Calculated properties

Crystal; Symmetry; Method; Remark; ΔE_mix vs. R3 CdPO₃ and R3 ZnPO₃ [meV per atom]
rhombohedral ZnCdP₂O₆; R3, #146; PBE+D3; doubtful: the cell and its end members may not have kept one structure; 10.57